DFT results

Task: estimate the Meep, on r2SCAN with the gap of HSE06 result for NaCuNiSnO4 [P2/m, No. 10].
Answer: wire-grid extinction ratio at 248 nm 21.0 dB and wire-grid transmittance at 248 nm 52 %

Task: estimate the Meep, on r2SCAN result for MgTi2O4 [R3m].
Answer: wire-grid extinction ratio at 248 nm 5.9 dB and wire-grid transmittance at 248 nm 80 %

Task: estimate the Meep, on r2SCAN+U with the gap of HSE06 result for K2CrO3 [C2/c, No. 15].
Answer: wire-grid extinction ratio at 248 nm 2.1 dB and wire-grid transmittance at 248 nm 91 %

Task: estimate the Meep, on r2SCAN result for Ba6Ga3O [Cmc21].
Answer: wire-grid extinction ratio at 248 nm 11.8 dB and wire-grid transmittance at 248 nm 36 %